Task: estimate the DFT-HSE06 result for Na2Ga2O3 (No. 12).
Answer: calculated minimum direct energy gap 3.74 eV

Q: What does DFT-PBE give for GaCr3O6 (R3)?
A: The total magnetic moment per atom is 0.3 μB/atom.